## the reaction N2O* → NO* + N* on Ru(0001) precovered with 1.9 (Cp) per nm², 1.59 nm² cell
rev-vdW-DF2 results
remark: this method missed its lab check on clean surfaces' barriers; the clean surface's value is doubtful; the clean surface's cell may differ in width
TS energy shift, covered minus clean surface, gas-referenced: -0.18 eV